{"formula": "Zr2TiSnS8", "sg": "C2/m, #12", "case": "+0.8% equibiaxial strain in (100)", "xc": "PBE", "longest distance from Ti to its first shell of neighbours [Å]": 2.470, "strain normal to the (100) plane [%]": -0.747}
{"formula": "TiTaCo2Si2", "sg": "Pmn21, #31", "case": "uniaxial [001] strain of +1%", "xc": "PBEsol", "longest distance from Ti to its first shell of neighbours [Å]": 2.864, "mean transverse strain [%]": -0.301}
{"formula": "Ba3ZrTi2O9", "sg": "Pmm2, #25", "case": "uniaxial [001] strain of +2%", "xc": "PBEsol", "longest distance from Ti to its first shell of neighbours [Å]": 2.027, "mean transverse strain [%]": -0.424}
{"formula": "TaTi3Si4", "sg": "Pmmm, #47", "xc": "r2SCAN", "longest distance from Ti to its first shell of neighbours [Å]": 2.915}
{"formula": "ordered Hf0.5Ti0.5O2", "sg": "Pmn21, #31", "xc": "PBE", "longest distance from Ti to its first shell of neighbours [Å]": 2.032}
{"formula": "TiTa2NbC4", "sg": "Cm, #8", "case": "-3% equibiaxial strain in (010)", "xc": "PBEsol", "longest distance from Ti to its first shell of neighbours [Å]": 2.180, "strain normal to the (010) plane [%]": 1.906}
{"formula": "Ba2ZrTiO6", "sg": "Pmm2", "case": "+3% biaxial strain in the (001) plane", "xc": "PBE", "longest distance from Ti to its first shell of neighbours [Å]": 2.137, "strain normal to the (001) plane [%]": -2.106}
{"formula": "HfTi2Si3", "sg": "Cmmm", "case": "at 4 GPa", "xc": "PBEsol", "longest distance from Ti to its first shell of neighbours [Å]": 2.805, "change in volume [%]": -2.774}
{"formula": "B11 TiCu", "case": "+0.75% equibiaxial strain in (001)", "xc": "PBEsol", "remark": "doubtful", "longest distance from Ti to its first shell of neighbours [Å]": 3.105}
{"formula": "TiSiO4", "sg": "Cmmm, #65", "case": "+0.5% equibiaxial strain in (001)", "xc": "PBE", "longest distance from Ti to its first shell of neighbours [Å]": 2.034, "strain normal to the (001) plane [%]": -0.278}
{"formula": "Ba3TaTi2O9", "sg": "Cmmm, #65", "case": "uniaxial [001] strain of +1%", "xc": "PBEsol", "longest distance from Ti to its first shell of neighbours [Å]": 2.038, "mean transverse strain [%]": -0.246}
{"formula": "Ti3VO8", "sg": "C2/m, #12", "case": "uniaxial [010] strain of +3%", "xc": "PBEsol", "longest distance from Ti to its first shell of neighbours [Å]": 1.970, "mean transverse strain [%]": -1.028}
{"formula": "HfTi2C3", "sg": "C2/m, #12", "case": "uniaxial [100] strain of -1%", "xc": "PBE", "longest distance from Ti to its first shell of neighbours [Å]": 2.246, "mean transverse strain [%]": 0.229}
{"formula": "Ti3Cu2Al", "sg": "Pmmn, #59", "case": "uniaxial [010] strain of +2.4%", "xc": "r2SCAN", "longest distance from Ti to its first shell of neighbours [Å]": 3.009}
{"formula": "ordered Hf0.25Zr0.5Ti0.25Si", "sg": "Pmm2, #25", "case": "at p = 12 GPa", "xc": "LDA", "longest distance from Ti to its first shell of neighbours [Å]": 2.834, "change in volume [%]": -8.828}
{"formula": "Zr3NbTi4Si8", "sg": "Pmm2, #25", "case": "+0.8% equibiaxial strain in (010)", "xc": "PBE", "longest distance from Ti to its first shell of neighbours [Å]": 3.010, "strain normal to the (010) plane [%]": -0.787}
{"formula": "ordered Hf0.5Zr0.25Ti0.25Si", "sg": "Pm, #6", "case": "+4.5% equibiaxial strain in (001)", "xc": "r2SCAN", "longest distance from Ti to its first shell of neighbours [Å]": 2.867, "strain normal to the (001) plane [%]": -3.403}
{"formula": "HfTi2IrSi4", "sg": "Pm, #6", "case": "-3% equibiaxial strain in (001)", "xc": "PBEsol", "longest distance from Ti to its first shell of neighbours [Å]": 2.778, "strain normal to the (001) plane [%]": 4.350}
{"formula": "TiCuAl4", "sg": "Amm2, #38", "case": "-0.5% equibiaxial strain in (001)", "xc": "PBE", "longest distance from Ti to its first shell of neighbours [Å]": 2.864, "strain normal to the (001) plane [%]": 0.424}
{"formula": "Gd2TiN3", "sg": "Immm", "case": "+2% biaxial strain in the (100) plane", "xc": "PBEsol", "longest distance from Ti to its first shell of neighbours [Å]": 2.405, "strain normal to the (100) plane [%]": -1.126}
{"formula": "WTi3Si4", "sg": "Pm, #6", "case": "at p = 5 GPa", "xc": "PBE", "longest distance from Ti to its first shell of neighbours [Å]": 2.716, "change in volume [%]": -2.813}
{"formula": "columbite TiO2", "xc": "PBEsol", "longest distance from Ti to its first shell of neighbours [Å]": 2.084}
{"formula": "Sr3SnTi2O9", "sg": "Cmmm, #65", "case": "+2.4% equibiaxial strain in (001)", "xc": "PBEsol", "longest distance from Ti to its first shell of neighbours [Å]": 2.012, "strain normal to the (001) plane [%]": -1.319}
{"formula": "TiPt3Si3Ge", "sg": "Pm, #6", "case": "uniaxial [010] strain of +2%", "xc": "PBEsol", "longest distance from Ti to its first shell of neighbours [Å]": 2.945, "mean transverse strain [%]": -0.688}